{"compound": "Hf3 N1 Zr1", "space_group": "No. 8", "system": "F_i center", "method": "r2SCAN", "E_bind (single F interstitial) [eV]": 3.90, "excess volume of the cell with one added F atom over the pristine cell [Å3]": 3.7, "change in total cell magnetisation on addition of one fluorine atom [μB]": 0.00}
{"compound": "Zr6In2N", "space_group": "Fm-3m", "system": "interstitial F", "method": "r2SCAN", "E_bind (single F interstitial) [eV]": 3.65, "excess volume of the cell with one added F atom over the pristine cell [Å3]": 4.9, "change in total cell magnetisation on addition of one fluorine atom [μB]": -7.96}
{"compound": "Bi4 In1 Pd15", "space_group": "No. 123", "system": "F_i center", "method": "r2SCAN", "E_bind (single F interstitial) [eV]": 1.14, "excess volume of the cell with one added F atom over the pristine cell [Å3]": 16.7, "change in total cell magnetisation on addition of one fluorine atom [μB]": 0.00}
{"compound": "N2 Si1 Zr4", "space_group": "No. 63", "system": "F_i center", "method": "PBEsol", "E_bind (single F interstitial) [eV]": 2.49, "excess volume of the cell with one added F atom over the pristine cell [Å3]": 7.6, "change in total cell magnetisation on addition of one fluorine atom [μB]": 0.00}
{"compound": "NaCl-type cadmium sulfide", "system": "F_i center", "method": "r2SCAN", "remark": "may include the filling of a band", "E_bind (single F interstitial) [eV]": 0.60}
{"compound": "As3 In4 P1", "space_group": "No. 215", "system": "F_i center", "method": "r2SCAN+rVV10", "remark": "may include the filling of a band", "E_bind (single F interstitial) [eV]": 2.48}
{"compound": "Hf4GaC2", "space_group": "Cmcm", "system": "interstitial F", "method": "r2SCAN", "E_bind (single F interstitial) [eV]": 3.31, "excess volume of the cell with one added F atom over the pristine cell [Å3]": 7.5, "change in total cell magnetisation on addition of one fluorine atom [μB]": 0.00}
{"compound": "Ir2 La2 Si1", "space_group": "No. 15", "system": "F_i center", "method": "r2SCAN", "E_bind (single F interstitial) [eV]": 4.09, "excess volume of the cell with one added F atom over the pristine cell [Å3]": 9.9, "change in total cell magnetisation on addition of one fluorine atom [μB]": 0.00}
{"compound": "HfGe", "space_group": "Pnma", "system": "interstitial F", "method": "r2SCAN", "E_bind (single F interstitial) [eV]": 1.36, "excess volume of the cell with one added F atom over the pristine cell [Å3]": 10.6, "change in total cell magnetisation on addition of one fluorine atom [μB]": 0.00}
{"compound": "Zr3GaO", "space_group": "Cmcm", "system": "interstitial F", "method": "r2SCAN", "E_bind (single F interstitial) [eV]": 3.51, "excess volume of the cell with one added F atom over the pristine cell [Å3]": 7.8, "change in total cell magnetisation on addition of one fluorine atom [μB]": 0.00}
{"compound": "C1 O3 Zr8", "space_group": "No. 12", "system": "F_i center", "method": "r2SCAN", "E_bind (single F interstitial) [eV]": 4.30, "excess volume of the cell with one added F atom over the pristine cell [Å3]": 7.3, "change in total cell magnetisation on addition of one fluorine atom [μB]": 0.00}
{"compound": "B3 Ni7", "space_group": "No. 186", "system": "F_i center", "method": "r2SCAN", "E_bind (single F interstitial) [eV]": -1.15, "excess volume of the cell with one added F atom over the pristine cell [Å3]": 11.2, "change in total cell magnetisation on addition of one fluorine atom [μB]": 0.00}
{"compound": "Al1 Fe5", "space_group": "No. 12", "system": "F_i center", "method": "r2SCAN", "E_bind (single F interstitial) [eV]": 0.48, "excess volume of the cell with one added F atom over the pristine cell [Å3]": 12.3, "change in total cell magnetisation on addition of one fluorine atom [μB]": 0.73}
{"compound": "Ge4 Hf5", "space_group": "No. 62", "system": "F_i center", "method": "r2SCAN", "E_bind (single F interstitial) [eV]": 2.55, "excess volume of the cell with one added F atom over the pristine cell [Å3]": 8.3, "change in total cell magnetisation on addition of one fluorine atom [μB]": 0.00}
{"compound": "inverse spinel zinc orthostannate", "space_group": "No. 74", "system": "F_i center", "method": "r2SCAN", "remark": "may include the filling of a band", "E_bind (single F interstitial) [eV]": -0.31}
{"compound": "N1 Nb3", "space_group": "No. 62", "system": "F_i center", "method": "r2SCAN", "E_bind (single F interstitial) [eV]": 1.74, "excess volume of the cell with one added F atom over the pristine cell [Å3]": 8.1, "change in total cell magnetisation on addition of one fluorine atom [μB]": 0.00}
{"compound": "silica (SiO2)", "space_group": "No. 12", "system": "F_i center", "method": "r2SCAN", "remark": "with the framework broken", "E_bind (single F interstitial) [eV]": 0.24}
{"compound": "WC-type NbN", "space_group": "P-6m2", "system": "interstitial F", "method": "r2SCAN", "E_bind (single F interstitial) [eV]": -0.45, "excess volume of the cell with one added F atom over the pristine cell [Å3]": 10.5, "change in total cell magnetisation on addition of one fluorine atom [μB]": 0.00}
{"compound": "Ti2CN", "space_group": "R-3m", "system": "interstitial F", "method": "PBEsol", "E_bind (single F interstitial) [eV]": -2.20, "excess volume of the cell with one added F atom over the pristine cell [Å3]": 12.2, "change in total cell magnetisation on addition of one fluorine atom [μB]": 0.00}
{"compound": "In2 Te1", "space_group": "No. 164", "system": "F_i center", "method": "r2SCAN+rVV10", "E_bind (single F interstitial) [eV]": 2.93, "excess volume of the cell with one added F atom over the pristine cell [Å3]": 20.5, "change in total cell magnetisation on addition of one fluorine atom [μB]": 0.00}
{"compound": "Tb5 Te4 Tl1", "space_group": "No. 87", "system": "F_i center", "method": "r2SCAN+rVV10", "remark": "4f moments left out", "E_bind (single F interstitial) [eV]": 4.02, "excess volume of the cell with one added F atom over the pristine cell [Å3]": 8.6, "change in total cell magnetisation on addition of one fluorine atom [μB]": 0.00}
{"compound": "C2 Si1 Ta3", "space_group": "No. 194", "system": "F_i center", "method": "r2SCAN", "remark": "with the framework broken", "E_bind (single F interstitial) [eV]": 1.53}
{"compound": "Al6 Mo1 Ti1", "space_group": "No. 123", "system": "F_i center", "method": "r2SCAN", "E_bind (single F interstitial) [eV]": 0.93, "excess volume of the cell with one added F atom over the pristine cell [Å3]": 15.8, "change in total cell magnetisation on addition of one fluorine atom [μB]": 0.00}
{"compound": "CoP3", "space_group": "Im-3", "system": "interstitial F", "method": "r2SCAN", "E_bind (single F interstitial) [eV]": 2.18, "excess volume of the cell with one added F atom over the pristine cell [Å3]": -1.1, "change in total cell magnetisation on addition of one fluorine atom [μB]": 0.00}